Calculated properties

Q: What does DFT-HSE06 give for Ga₅InN₆ [R3]?
A: The calculated minimum direct band gap is 2.61 eV, the crystallographic density D_x is 6.32 g cm⁻³ and the energy above the convex hull of competing phases is 39 meV per atom.

Q: What does DFT-r2SCAN give for Al₁₀C₁₀Ca₄Mg [C2/m]?
A: The average volume per atom is 12.7 Å³/atom.

Q: What does DFT-r2SCAN give for MoZr₄ [I4/m]?
A: The ⟨ε_2^inter⟩ (λ = 800–2500 nm) is 44.5, the mean absorption cross section per unit volume of a small sphere in water at wavelengths from 700 to 1350 nm is 4.9 μm² per μm³ and the mean absorption cross section per unit volume of a small sphere in water at wavelengths from 400 to 700 nm is 12.4 μm² per μm³.

Task: estimate the r2SCAN+rVV10 result for Co₂CuN₅P₂ [Cmc2₁].
Answer: crystallographic density D_x 5.26 g cm⁻³, energy above the convex hull of competing phases -22 meV per atom and cohesive energy 4.81 eV per atom